Computed values

Formula & Symmetry & Case & Functional & Remark & Result \\
\hline
Au3Ag12Cu & #123 & - & GAM & doubtful & average DOS within approximately ±0.4 eV of the Fermi level 0.296 states/eV per atom \\
Sc4ZnN3 & #194 & - & PBEsol & - & average DOS within approximately ±0.4 eV of the Fermi level 0.406 states/eV per atom; polycrystalline shear modulus in the Voigt-Reuss-Hill approximation 65.94 GPa; Hill Young's modulus EH 170.3 GPa; elastic stiffness constant C11 290.5 GPa; elastic stiffness constant C12 90.10 GPa; elastic stiffness constant C13 56.51 GPa \\
Sn3Ge3Si & #1 & - & HSE12s & - & average DOS within approximately ±0.4 eV of the Fermi level 0.053 states/eV per atom \\
La3W2N6 & #139 & neutral B interstitial, 33-atom supercell & optB88-vdW & - & average DOS within approximately ±0.4 eV of the Fermi level 0.267 states/eV per atom \\